Computed values

At the DFT-PBEsol level, cubic SrMn₇O₁₂ (biaxially strained by -3% in the (001) plane, cell otherwise fixed) shows a theoretical band gap of 0.00 eV.